{"formula": "Pd2NiGe4", "sg": "R-3m", "xc": "r2SCAN+rVV10", "remark": "doubtful: it includes the strain energy of another functional's geometry", "formation energy [eV per atom]": -0.21}
{"formula": "Cs6Tl3Ti3Br17Cl", "sg": "I4mm", "xc": "HSE06", "calculated E_LUMO − E_HOMO [eV]": 2.534, "largest atomic spin magnetic moment [Bohr magnetons]": 0.904}